Calculated properties

## Gd2OS2 (110) (P21/c, monoclinic), 10.6 Å thick layer
HISS results
ionisation energy: 5.54 eV

## In4AlN5 (010) (Cm, monoclinic), 6.9 Å thick layer
PBEsol results
ionisation energy: 5.32 eV

## SrGe2As2, atomically thin sheet
revTPSS results
ionisation energy: 4.39 eV

## BaFe2Se4 (101) (I4/m, tetragonal), 8.6 Å thick layer
r2SCAN results
remark: not the ground state; doubtful
ionisation energy: 4.99 eV